Simulation summary

B6Si in R-3m was studied in r2SCAN meta-GGA, where its wavenumber of the lowest-lying optical phonon at the Brillouin zone centre (negative if imaginary) equals 212.3 cm⁻¹.
Within BEEF-vdW, CaLa2Cd3 in P4/mmm is found to have a formation enthalpy of -0.4 eV atom⁻¹.
Within DFT-LDA, Zn4SeS2Te in Pmm2 is found to have an arithmetic mean of the Voigt and Reuss shear moduli of 18.07 GPa, a Young's modulus (Voigt–Reuss–Hill average) of 44.48 GPa, a maximum zone-centre phonon frequency ω_max of the modelled cell of 302.5 cm⁻¹, an enthalpy of mixing ΔH_mix from the Pmm2 end members Zn4Se3Te and Zn4S3Te of 4.778 meV per atom and a Poisson's ratio (Hill) of 0.231.
Within HISS, MgYScNi2 in I-4m2 is found to have a density of electronic states g(E) within roughly 0.2 eV on either side of the Fermi level of 0.535 states/eV per atom.
Within DD-r²SCANH, K6H4IBr in C2/m is found to have a calculated minimum vertical band gap of 6.459 eV.
InBN2 in P-4m2 (at 3 GPa) was studied in r2SCAN meta-GGA, where its volume change equals -1.315 %.
Within HSE06 hybrid DFT, Ti2Pd2Au2InAl in P-4m2 is found to have an atomic volume of 16 Å³ per atom.
TiCu2Zn in Fm-3m was studied in r2SCAN meta-GGA, where its λ equals 0.240 and its 300 K electron mean free path equals 8.555 nm.